Calculated properties

When the tungsten telluride WTe2 in Pnma, orthorhombic is calculated with rVV10, the relative energy vs. the 2H polytype is -33.37 meV per atom.

We ran PET-MAD-S 1.6+D3(BJ) (machine-learned potential) on the lead zinc telluride PbZnTe2 in P-6m2, hexagonal (at 1 GPa) and found that its atomic volume is 35.9 A^3/atom.